formula; space group; system; functional; remark; result
amorphous GaZnO_x (Ga/Zn = 1/2); -; "O atom (bonded to 2 Ga and 2 Zn; to 1 Ga and 2 Zn without the defect; 3.75 Å from the defect) at an O vacancy (charge +2; the missing O was bonded to 1 Ga and 2 Zn; nearest metals Ga at 1.9 Å, Zn at 2.6 Å, Zn at 3.0 Å, Ga at 3.0 Å and Zn at 3.6 Å)"; DFT-r2SCAN; "such values missed their lab check; a learned potential made the glass"; "quadrupole coupling C_Q of ¹⁷O 2.92 MHz; field-gradient asymmetry η 0.83"
B2 Ti1; P6/mmm; (10-11)-oriented surface, AlB2-type structure, 16.3 Å slab, relaxed in the 1×1 cell, cut between atomic planes 1.36 Å apart, with B outermost on both sides, for the Ti atom 0.29 Å below the outermost atom; DFT-r2SCAN; -; "outward displacement from the bulk site -0.03 Å; lateral displacement from the bulk site 0.03 Å; Bader charge 1.54 e; shortest Ti-B distance 2.276 Å"
Zr2Al2O7 in the amorphous state; -; reaction Zr-O + NH3 → Zr-NH2 + H-O of one molecule with one Zr-O bond, at one 2.03 Å bond picked for a low transition state and for a low product, with the attacked Zr bonded to 7 O, and the leaving O to 1 Al and 2 Zr at angles of 104° and 129° to the bond; r²SCAN+rVV10; "barely checked against measurements; a learned potential made the glass; other bonds change too; probably about 0.2 eV too low, to judge by coupled cluster on molecules; the search is unsure in glasses with a metal; includes the molecule's move from another atom, where it may react more easily; the attacked bond doesn't fully break"; activation barrier (from the molecule's lowest state beside the bond) 1.40 eV
zinc-blende AlAs; F-43m; vacancy of Al next to interstitial H, in its lowest form at each charge; DFT-r2SCAN; not checked against measurements; "relaxation volume (charge -2, Fermi level at the valence band top) -4.4 Å³; relaxation volume (charge -2, Fermi level at the conduction band bottom) 1.9 Å³; slope of the formation energy with tensile biaxial strain in the (001) plane (charge -2, Fermi level at the valence band top) 22 meV/%; slope of the formation energy with tensile strain under uniaxial stress along [110] (charge -2, Fermi level at the valence band top, minimum over orientations) 2 meV/%; slope of the formation energy with tensile strain under uniaxial stress along [110] (charge -2, Fermi level at the valence band top, maximum over orientations) 19 meV/%"